First-principles data

Calculations on hexagonal RbZnP in P6_3/mmc, hexagonal with DFT (PBEsol) yield a lowest zone-center optical phonon frequency (negative if imaginary) of 55.67 cm-1.

With DFT (r2SCAN), we obtain for SnGe in P3m1 (+1.5% biaxial strain in the (11-20) plane) a lowest zone-center optical phonon frequency (negative if imaginary) of 37.68 cm-1.

Calculations on monoclinic Rb2YScSe4 in P2/m, monoclinic (+2.4% strain along the [001] axis, no transverse cell relaxation) with DFT (PBEsol) yield a lowest zone-center optical phonon frequency (negative if imaginary) of 57.74 cm-1, an average high-frequency dielectric constant of 6.097 and a long-wavelength index of refraction (isotropic average) of 2.469.

Calculations on hexagonal Ti4Cd3 in P6/mmm, hexagonal with SevenNet-0 (machine-learned potential) yield a lowest zone-center optical phonon frequency (negative if imaginary) of 72.73 cm-1.

With DFT (PBEsol), we obtain for orthorhombic ScGaAl2N4 in Cmmm, orthorhombic (+1.5% strain along the [100] axis, no transverse cell relaxation) a lowest zone-center optical phonon frequency (negative if imaginary) of 164.8 cm-1.

Calculations on tetragonal KLiMgTe2 in I-4m2, tetragonal with PET-OMAD-S (machine-learned potential) yield a lowest zone-center optical phonon frequency (negative if imaginary) of 60.05 cm-1, an average κL at 300 K of 0.861 W/mK, a phonon thermal conductivity perpendicular to the c-axis at 300 K of 1.061 W/mK, a κL along the c axis at 300 K of 0.460 W/mK and a directionally averaged lattice thermal conductivity at 300 K without isotope scattering of 0.891 W/mK.

Calculations on rhombohedral ordered ScSe0.5S0.5 in R3m, rhombohedral with PET-OMat-S (machine-learned potential) yield a lowest zone-center optical phonon frequency (negative if imaginary) of 158.5 cm-1.

With PET-OMat-S (machine-learned potential), we obtain for rhombohedral MgB2GeO6 in R-3, rhombohedral a lowest zone-center optical phonon frequency (negative if imaginary) of 254.9 cm-1, an average κL at 300 K of 13.66 W/mK, a phonon thermal conductivity perpendicular to the c-axis at 300 K of 15.52 W/mK, a κL along the c axis at 300 K of 9.939 W/mK and a directionally averaged lattice thermal conductivity at 300 K without isotope scattering of 14.26 W/mK.

Calculations on FeB-type hafnium monosilicide (P = 5 GPa) with DFT (r2SCAN) yield a lowest zone-center optical phonon frequency (negative if imaginary) of 117.6 cm-1.

With DFT (PBEsol), we obtain for hexagonal Mo3Rh2Co in P-6m2, hexagonal a lowest zone-center optical phonon frequency (negative if imaginary) of 74.54 cm-1.

Calculations on Na3As-type sodium antimonide (P = 2 GPa) with DFT (PBEsol) yield a lowest zone-center optical phonon frequency (negative if imaginary) of 41.49 cm-1.

With r²SCAN+D3(BJ), we obtain for HP1-silicon disulfide (P = 2 GPa) a lowest zone-center optical phonon frequency (negative if imaginary) of 93.66 cm-1.

Calculations on cubic NiPtAl2 in Fm-3m, cubic with hybrid DFT (HSE06) yield a lowest zone-center optical phonon frequency (negative if imaginary) of 116.4 cm-1.

Calculations on Sc2NiSb in Amm2 with MACE-MPA-0 (machine-learned potential) yield a lowest zone-center optical phonon frequency (negative if imaginary) of 93.40 cm-1.

With PET-OMat-S (machine-learned potential), we obtain for cubic ZrRuS in F-43m, cubic a lowest zone-center optical phonon frequency (negative if imaginary) of 200.2 cm-1.

Calculations on rhombohedral TaSiCSn in R3m, rhombohedral with DFT (r2SCAN) yield a lowest zone-center optical phonon frequency (negative if imaginary) of 55.23 cm-1.